Calculated properties

Task: estimate the r²SCAN result for oxygen interstitial close to the amorphous HfO2/amorphous InGa3Zn2O8 interface (6.3 Å into the amorphous InGa3Zn2O8 from interface 1, bonded to 1 Ga + 1 O at charge +1, bonded to 1 Ga + 1 In + 2 Zn at charge -2) (remark: one site in one model; a metastable level in HSE06; the glass itself may hold the carrier; includes a wider rearrangement of the stack; the defect moves or rebonds away from this site; not converged with the cell's size; its depth differs with its charge; the same calculation in HSE06 missed its lab check).
Answer: trap energy ET − EV for the 0/-1 transition, with respect to the a-InGa3Zn2O8 valence band 1.57 eV and trap energy ET − EV for the -1/-2 transition, with respect to the a-InGa3Zn2O8 valence band 0.64 eV

Task: estimate the HSE result for oxygen interstitial close to the amorphous Al2O3/amorphous InGa3Zn2O8 interface (5.8 Å from interface 1 on the amorphous InGa3Zn2O8 side, 1 O neighbours at q = +2, 1 Ga, 2 In and 1 Zn neighbours at q = -2) (remark: one site in one model; a metastable level; the defect moves or rebonds away from this site; its depth differs with its charge; this method missed its lab check).
Answer: trap energy ET − EV for the -1/-2 transition, with respect to the a-InGa3Zn2O8 valence band 1.03 eV, Ec − E(-1/-2), amorphous InGa3Zn2O8 1.83 eV, trap energy ET − EV for the -1/-2 transition, with respect to the a-Al2O3 valence band 0.61 eV and Ec − E(-1/-2), amorphous Al2O3 4.82 eV